Calculated properties

gaseous SiCl3(NMe2), name: trichloro(dimethylamino)silane / G0W0@ωB97X-D3(BJ)//ωB97X-D3(BJ) (remark: not checked against measurements) / binding energy of occupied level 15 counted down from the HOMO, degenerate levels counted once 21.4 eV / binding energy of occupied level 16 counted down from the HOMO, degenerate levels counted once 23.5 eV / binding energy of occupied level 17 counted down from the HOMO, degenerate levels counted once 25.3 eV / binding energy of occupied level 18 counted down from the HOMO, degenerate levels counted once 26.2 eV / binding energy of occupied level 19 counted down from the HOMO, degenerate levels counted once 28.6 eV
gaseous Ge(OH)(OiPr), name: hydroxo(isopropoxo)germanium / G0W0@ωB97X-D3(BJ)//ωB97X-D3(BJ) (remark: not checked against measurements) / binding energy of occupied level 15 counted down from the HOMO, degenerate levels counted once 22.6 eV / binding energy of occupied level 16 counted down from the HOMO, degenerate levels counted once 24.6 eV / binding energy of occupied level 17 counted down from the HOMO, degenerate levels counted once 30.5 eV
gaseous AsMe2(OtBu), name: (tert-butoxy)dimethylarsine / G0W0@ωB97X-D3(BJ)//ωB97X-D3(BJ) (remark: not checked against measurements) / binding energy of occupied level 15 counted down from the HOMO, degenerate levels counted once 22.3 eV / binding energy of occupied level 16 counted down from the HOMO, degenerate levels counted once 23.2 eV / binding energy of occupied level 17 counted down from the HOMO, degenerate levels counted once 24.8 eV / binding energy of occupied level 18 counted down from the HOMO, degenerate levels counted once 30.2 eV